Computed values

When tantalum interfacial diffusion at the coincidence-lattice interface of Ru(0001) against Ti-terminated TiN(111) (16:13 coincidence cell, rotation angle 13.9°, TiN strained by 0.3% and 0.3%) is calculated with PBEsol (remark: the same calculation in r2SCAN missed its lab check; an idealized interface), the segregation energy from its most stable site in bulk Ru (negative if bound) is -0.19 eV.

When Cu diffusion along the (11-22)[1-100] symmetric tilt grain boundary in hcp Ru is calculated with r2SCAN (remark: this method missed its lab check), the segregation energy from its most stable site in bulk Ru (negative if bound) is -0.25 eV.